{"formula": "adsorbate-free Ru (0001) facet", "case": "O atom (bonded to C and Si) of intact adsorbed Si(OEt)4, coverage = 0.99/nm2", "xc": "RPBE ΔSCF on r2SCAN+rVV10 geometries", "remark": "not checked against measurements; the hole is probably overscreened in this small cell; a charge-transfer final state, so the main line may lie higher", "core-level O 1s binding-energy shift (relative to O bonded to C and Si in gaseous Si(OEt)4, after adding the adsorbate-free surface's work function) [eV]": 1.03}
{"formula": "diamond-cubic Ge", "sg": "Fd-3m", "case": "Ga on Ge's site, in its lowest form at each charge", "xc": "HSE06", "triply degenerate eigenvalue of the elastic dipole tensor (q = -1, E_F = E_v, > 0 for dilatation of the crystal) [eV]": 0.5}
{"formula": "InGaZnO4 (amorphous)", "case": "Zn atom (bonded to 4 O; 3.44 Å from the defect) at interstitial H (charge -1; as a hydroxyl; nearest metals Ga at 2.2 Å, Zn at 2.4 Å, Ga at 2.4 Å, In at 2.9 Å and Ga at 3.0 Å)", "xc": "r2SCAN", "remark": "such values missed their lab check; a learned potential made the glass; metals trap two of the electrons, and in HSE06 such forms are almost never as stable as charge +1; includes a lasting rearrangement of the glass", "⁶⁷Zn C_Q [MHz]": -18.9, "EFG tensor asymmetry": 0.82}
{"formula": "the gas-phase dissociative ionization e⁻ + TeO2F2 → TeO2F⁺ (rearranged) + F + 2 e⁻", "xc": "ωB97M-V//ωB97X-D3(BJ)", "remark": "not checked against measurements; unsure, as CCSD(T) disagrees", "thermodynamic threshold (T = 0 K) [eV]": 13.24}
{"formula": "Ta2N", "sg": "P-31m", "case": "Cl migration by the interstitial mechanism, at rest Cl takes a site of N and pushes that atom out, in the fastest direction, within the (001) plane", "xc": "RPBE + harmonic transition-state theory on rescaled r2SCAN geometries and vibrations", "remark": "not checked against measurements; the lowest interstitial has a host atom off its site, which may take a high barrier to reach; the small cell strains the saddle, raising its energy; most of the impurity would be trapped at vacancies, so a measured diffusivity would be lower; reaching this path from the most stable site may cost more", "base-10 logarithm of the diffusivity D (m²/s) at 100 °C": -14.3, "base-10 logarithm of the diffusivity D (m²/s) at 400 °C": -11.0, "base-10 logarithm of the diffusivity D (m²/s) at 800 °C": -9.5, "effective activation energy of diffusivity, −k_B d(ln D)/d(1/T), at 400 °C [eV]": 0.55, "log₁₀[D₀/(m² s⁻¹)] at 400 °C": -6.9}
{"formula": "gaseous SH(NEtMe)", "case": "name: (ethylmethylamido)hydridosulfur", "xc": "binary-encounter-Bethe (BEB) theory on Hartree-Fock orbitals with an ωB97M-V threshold", "remark": "not checked against measurements", "total ionization cross section at an incident electron energy of 70 eV [Å²]": 14.1, "total ionization cross section at an incident electron energy of 100 eV [Å²]": 13.7, "total ionization cross section at an incident electron energy of 200 eV [Å²]": 10.7, "total ionization cross section at an incident electron energy of 500 eV [Å²]": 6.24, "total ionization cross section at an incident electron energy of 1000 eV [Å²]": 3.76}
{"formula": "clean Si(001)-(2×1) under +3.0% biaxial strain", "case": "reaction SiH4(g) → SiH3* + H* (dissociative adsorption) at the two atoms of one dimer (bare Si and bare Si), 2.51 nm² surface cell", "xc": "HSE06-D3(BJ)//r2SCAN+rVV10", "remark": "not checked against measurements", "ΔE_ads before reaction (negative if bound) [eV]": -0.47, "reaction energy relative to the separated reactants [eV]": -2.38}
{"formula": "the gas-phase dissociative ionization e⁻ + HfCl(NH2)2 → HfCl(NH2) + NH2⁺ + 2 e⁻", "xc": "CCSD(T)//ωB97X-D3(BJ)", "remark": "not checked against measurements; the spin-orbit correction may lower a closed shell slightly too much", "thermodynamic threshold (T = 0 K) [eV]": 15.43}
{"formula": "gas-phase reaction HfCpCl3 + cyclo[OSiH2OSiH2OSiH2] → Hf(OSiH2OSiH2OSiH2Cl)CpCl2", "case": "second reactant: a molecular model of a siloxane ring of three Si; surface modeled: silica", "xc": "transition-state theory with Eckart tunneling on r2SCAN-D4//ωB97X-D3(BJ)", "remark": "not checked against measurements", "log10(k_∞/cm³ molecule⁻¹ s⁻¹) at 100 °C": -24.8, "log10(k_∞/cm³ molecule⁻¹ s⁻¹) at 200 °C": -23.0, "log10(k_∞/cm³ molecule⁻¹ s⁻¹) at 300 °C": -21.8, "log10(k_∞/cm³ molecule⁻¹ s⁻¹) at 400 °C": -20.9}
{"formula": "isolated neutral Na–V atom pair", "case": "lowest state identified, spin-unrestricted SCF", "xc": "scalar-relativistic r2SCAN", "N_α − N_β at R = 0.45 Å": 0.00, "N_α − N_β at R = 0.5 Å": 0.00, "N_α − N_β at R = 0.6 Å": 0.00, "N_α − N_β at R = 0.7 Å": 0.00, "N_α − N_β at R = 0.8 Å": 0.00, "N_α − N_β at R = 0.9 Å": 2}
{"formula": "AlSb", "sg": "F-43m", "case": "O interstitial (O_i), q = -2, defect density 1×10²⁰ cm⁻³, RTA at 300 K, without phonon-carrier scattering", "xc": "r2SCAN + T-matrix and Boltzmann transport", "remark": "this method missed its lab check on dopants that give free carriers; the defect's scattering is probably a little low", "frequency below which phonons carry 50% of the heat [THz]": 0.92, "phonon MFP Λ at κ_cum/κ_L = 50% [nm]": 550}
{"formula": "N2H4 on CH2CHCH2-precovered Rh(111) (2.0 CH2CHCH2/nm²)", "case": "surface cell area 1.01 nm²", "xc": "rev-vdW-DF2", "Bader net charge Q_ads [e]": 0.18, "work function change upon adsorption, ΔΦ [eV]": -0.25, "ω_max of the adsorbate (harmonic) [cm-1]": 3385}
{"formula": "a-In-Ga-O (cation ratio In:Ga = 2:1)", "case": "H atom (neighbours In at 1.79 Å (which has 4 O), In at 2.02 Å (5 O); nearest O at 2.83 and 2.90 Å) at an O vacancy holding one H (charge -1; as H on metal; the missing O was bonded to 2 In and 1 Ga; nearest metals In at 1.8 Å, In at 2.2 Å, Ga at 2.9 Å, Ga at 3.2 Å and Ga at 3.2 Å)", "xc": "r2SCAN", "remark": "such values missed their lab check, which had only other elements; a learned potential made the glass; it may ionize in a larger cell; metals trap two of the electrons, and in HSE06 such forms are almost never as stable as charge +1", "²H NMR quadrupolar coupling parameter C_Q [MHz]": 0.057, "EFG tensor asymmetry": 0.32}
{"formula": "SiClF(ads) on the mixed Ni–Si termination of NiSi(010) (unit cell edges b < a < c)", "xc": "optB88-vdW//rev-vdW-DF2", "remark": "the same calculation in rev-vdW-DF2 missed its lab check", "formation energy w.r.t. HF(g) + SiH4(g) + HCl(g) + H2(g) [eV]": -3.16}
{"formula": "an extra B atom in amorphous Ta36Si14N50", "case": "relaxed from the largest voids, mean over sites", "xc": "r2SCAN", "remark": "this method missed its lab check; a learned potential made the glass; the glass settled further at some sites; single hops understate the barrier to diffusion", "minimum single-hop barrier [eV]": 1.40, "solution energy at the easiest hop's saddle against bulk B [eV]": 1.37}
{"formula": "amorphous In-Ga oxide (In:Ga = 1:5)", "case": "O atom (bonded to 3 Ga; 2.70 Å from the defect) at an O vacancy holding one H (charge +1; as H on metal; the missing O was bonded to 3 Ga; nearest metals Ga at 1.8 Å, Ga at 1.8 Å, Ga at 2.2 Å, Ga at 3.5 Å and Ga at 3.9 Å)", "xc": "r2SCAN", "remark": "such values missed their lab check; a learned potential made the glass", "¹⁷O C_Q [MHz]": 5.08, "EFG tensor asymmetry": 0.40}
{"formula": "hcp-Ru(0001)/bcc-Mo(110) interface", "case": "stacking from bottom to top, 15:14 coincidence cell, strain ≤ 1.4%, close-packed rows rotated by 11° from one crystal to the next", "xc": "RPBE", "remark": "the same calculation in r2SCAN missed its lab check; an idealized interface", "adhesion work of Mo atop Ru [J/m^2]": 4.26}
{"formula": "hydrogenated a-SiCN containing 21 atom % H (Si46N32C26H28 supercell)", "case": "reaction Si-C + HF → Si-F + H-C of one molecule with one Si-C bond, at one 1.91 Å bond picked for a low product, with the attacked Si bonded to 2 N and 2 C, and the leaving C to 1 H and 3 Si at angles of 84°, 114° and 122° to the bond, with the molecule beside it, before it reacts", "xc": "r2SCAN+rVV10", "remark": "the glass is a bond-switching model", "distance between the attacked Si and the leaving C [Å]": 1.91, "Si···F separation of the attacked centre and the guest molecule's F [Å]": 4.31, "r(F_mol···H_transferred) [Å]": 1.02, "distance between the leaving C and the transferred H [Å]": 3.05}
{"formula": "aqueous [Ag(CN)(H2O)] complex", "case": "linear, singlet, ligand bound by 1 C; ligand, in any protonation state: cyanide", "xc": "B3LYP-D4/C-PCM with 12 explicit outer waters", "average Ag–C bond distance to the ligand [Å]": 2.034, "average Ag–OH₂ bond length [Å]": 2.147, "number of hydrogen bonds donated to outer-sphere water molecules": 2, "hydrogen-bond number N_HB (donor: outer waters, acceptor: solute)": 2}
{"formula": "gaseous MoO2I", "case": "name: iododioxomolybdenum", "xc": "ωB97M-V without VV10//ωB97X-D3(BJ)", "remark": "not checked against measurements", "mean static electronic polarizability volume α′ [Å³]": 11.8}
{"formula": "amorphous Ga2O3", "case": "Ga atom (bonded to 5 O; 3.79 Å from the defect) at interstitial H (charge -1; as H on metal; nearest metals Ga at 1.5 Å, Ga at 2.9 Å, Ga at 2.9 Å, Ga at 3.0 Å and Ga at 3.3 Å)", "xc": "r2SCAN", "remark": "not checked against measurements; a learned potential made the glass; usually not the lowest form at this charge; without the cell's charged background, about 0.2 eV higher per unit of positive charge; with the core hole its sign may differ", "initial-state gallium 1s core-electron binding energy minus its mean value in the film without defects [eV]": -0.06, "Ga 1s binding energy shift without final-state effects, relative to the same atom in the absence of the defect [eV]": -0.23}
{"formula": "wurtzite Al0.75Sc0.25N doped with O (6.25% of anion sites), charge-compensated by cation vacancies (2.08% of cation sites)", "case": "(0001) film, ε_xx = ε_yy = -3%, single SQS cell (Al35Sc12N45O3)", "xc": "LDA", "remark": "not checked against measurements", "a-axis lattice parameter [Å]": 3.107, "lattice constant c [Å]": 5.093}
{"formula": "gas-phase reaction Ti(NMe2)3(NSi2H6) → Ti(NMe2)3 + NSi2H6", "case": "NSi2H6: disilylamido", "xc": "a collision-limit estimate on PBE0-D3(BJ)", "remark": "not checked against measurements", "log10 of the upper limit to the high-pressure-limit rate constant (s⁻¹) at 200 °C": -25.8, "log10 of the upper limit to the high-pressure-limit rate constant (s⁻¹) at 300 °C": -17.8, "log10 of the upper limit to the high-pressure-limit rate constant (s⁻¹) at 400 °C": -12.3}
{"formula": "gas-phase abstraction Ir(acac)(CO)2 + H → Ir(CH3C(O)CHC(CH2)O)(CO)2 + H2", "case": "acac: acetylacetonate", "xc": "ωB97X-D3(BJ)", "ΔS_rxn at 298 K and 1 bar [J/(mol K)]": 18.3, "zero-point energy correction to the reaction enthalpy [kJ/mol]": -8.3}